Computed values

When copper at an interstitial site (Cu_i) in cubic perovskite STO is calculated with hybrid DFT (HSE06) (remark: a lower state may be missing; less sure for a partly filled d or f shell; the host's gap is unsure; this method missed its lab check), the transition level above valence band (+3/+2) is 0.97 eV, the transition level below conduction band (+3/+2) is 2.36 eV, the transition level above valence band (+2/+1) is 2.39 eV and the transition level below conduction band (+2/+1) is 0.94 eV.

When germanium on the silicon site (Ge_Si) in alpha-quartz silica is calculated with G₀W₀@r²SCAN + r²SCAN relaxation energies (remark: an unsure finite-size correction; the host's gap may be too narrow; not converged with the cell's size; not checked against measurements), the transition level above valence band (0/-2) is 7.93 eV.

We ran DD-RSH-CAM on interstitial Ru in rhombohedral YOF (R-3m) (remark: a lower state may be missing; less sure for a partly filled d or f shell; the carriers may be the host's own; a charge may not be stable; the host's gap may be too wide; this method missed its lab check) and found that its transition level above valence band (+4/+3) is 1.85 eV and its transition level below conduction band (+4/+3) is 6.68 eV.

When C on Se's site in free-standing monolayer 1T-PtSe2 is calculated with r²SCAN+rVV10 + SOC (remark: such values missed their lab check), the transition level above valence band (0/-1) is 1.51 eV, the transition level below conduction band (0/-1) is -0.11 eV and the transition level relative to the vacuum level (0/-1) is -4.24 eV.

We ran hybrid DFT (HSE06) on Ge on Te's site in α-TeO2 (P41212) (remark: the host's gap may be too narrow) and found that its transition level above valence band (0/-2) is 2.71 eV and its transition level below conduction band (0/-2) is 1.50 eV.

We ran hybrid DFT (HSE06) on silver on the germanium site (Ag_Ge) in zincblende GeSi (F-43m) (remark: less sure for a partly filled d or f shell; a charge may not be stable) and found that its transition level above valence band (-1/-2) is 0.90 eV and its transition level below conduction band (-1/-2) is 0.20 eV.

We ran hybrid DFT (HSE06) on potassium on the hafnium site (K_Hf) in ferroelectric orthorhombic hafnia (remark: a charge may not be stable; the host's gap may be too narrow) and found that its transition level above valence band (-1/-3) is 1.66 eV and its transition level below conduction band (-1/-3) is 4.41 eV.

We ran hybrid DFT (HSE06) on a substitutional nitrogen dopant complexed with a substitutional silicon dopant (N_Ge–Si_Ge) in Ge (germanium) (spin magnetic moments of 1 and 0 μB in charge states 0 and -1, respectively) and found that its transition level above valence band (0/-1) is 0.30 eV and its transition level below conduction band (0/-1) is 0.49 eV.

We ran hybrid DFT (HSE06) on hydrogen on the selenium site (H_Se) in As2Se3 (arsenic selenide) (C2/m) (4i site, CN = 3 (As), mean d = 2.64 Å) (remark: this method missed its lab check) and found that its transition level above valence band (+1/-1) is 0.56 eV and its transition level below conduction band (+1/-1) is 0.46 eV.

When a substitutional boron dopant (B_Si) in Si (silicon) is calculated with DD-RSH-CAM + a hydrogenic model with r²SCAN's band mass (remark: this method missed its lab check), the transition level above valence band (0/-1) is 0.05 eV and the transition level below conduction band (0/-1) is 1.04 eV. When Si (Fd-3m) is measured, the defect level above the valence band is 0.045 eV (for B, shallow acceptor) and the defect level above the valence band is 0.043 eV (for B, acceptor, 2.40e16 cm-3 B).

We ran DD-RSH-CAM on selenium on the oxygen site (Se_O) in B-tantala (Wyckoff position 8f, coordinated by 2 Ta at 1.92 Å on average) (remark: an unsure finite-size correction) and found that its transition level above valence band (+6/+4) is 2.64 eV and its transition level below conduction band (+6/+4) is 3.01 eV.

When lithium on the zinc site complexed with fluorine at an interstitial site (Li_Zn–F_i) in InGaZnO4 (IGZO) (P2/m) (ordered cation arrangement, most stable geometry at each charge q) is calculated with DFT (r2SCAN) (remark: the pair may not be bound; not checked against measurements), the transition level above valence band (-1/-2) is 0.74 eV, the pressure coefficient of the transition level's height above the valence band (-1/-2) is -8 meV/GPa and the pressure coefficient of the transition level's depth below the conduction band (-1/-2) is 28 meV/GPa.